DFT results

Compound & Space group & System & Functional & Surface formation energy [J m-2] \\
\hline
(110) NbCs2Br2I4 surface & C2/m, #12 & film thickness 6.8 Å & PET-OMat-S (machine-learned potential) & 0.05 \\
LuCuO3 & Pnma & (100) surface, 12.2 Å film & DFT-r2SCAN & 1.21 \\